First-principles data

HSEsol predicts that PbSn2HgTe4 (space group P2/m, no. 10) has a density of states within about 0.4 eV of the Fermi energy of 0.253 states/eV per atom.

rVV10 gives a sheet of ZrTeS4 (space group P2/m) (2 layers) an ionisation energy of 6.26 eV.

HSE06 hybrid DFT gives ordered In0.875Ga0.125P0.75As0.25 (space group Pm, no. 6) a calculated largest energy gap near the Fermi level of 1.154 eV and a calculated electronic gap between occupied and empty levels of 1.154 eV.

HSE06 hybrid DFT gives an atomically thin sheet of AsSeCl (remark: doubtful) an E_vac − E_CBM of 3.89 eV.